Calculated properties

r2SCAN+D3(BJ) run on diindium pentatelluride in C2/m, no. 12, neutral In vacancy defect, 35-site supercell finished: average outward displacement of the defect's nearest neighbors = -0.062 Å, displacement d_max of the most displaced host atom = 0.273 Å
PBEsol run on Al2BAs3 in I-4m2, no. 119, Si-for-B substitution, 1/5 substitution (remark: doubtful) finished: net μ_spin per cell = 0.251 Bohr magnetons, highest spin magnetic moment among all atomic sites = 0.027 Bohr magnetons
HISS run on MgBa2O3 in C2/c, no. 15, (001)-oriented surface, 6.2 Å thin film finished: calculated energy gap = 4.20 eV
MS-PBEl run on Nb2ScO6 in P21/c, no. 14, (010)-oriented surface, 9.5 Å thin film finished: E_vac − E_CBM = 3.94 eV
vdW-DF-C09 run on Al2C in P63/mmc, no. 194 finished: average volume per atom = 13.3 Å³/atom
HSE06 run on GaAl6P6As in R3m, neutral As-on-P antisite (site 6 of 6), 42-atom cell, from the pure elements (remark: doubtful: it includes the strain energy of another functional's geometry) finished: defect formation enthalpy ΔHf = 0.25 eV
r²SCAN run on AuAsTe in C2/m, no. 12, (100)-oriented surface, 22.9 Å thin film finished: specific surface energy = 0.40 J m-2
HSE12 run on CsCNSe in Pnma, no. 62, (010)-oriented surface, 12.7 Å thin film finished: calculated energy gap = 5.00 eV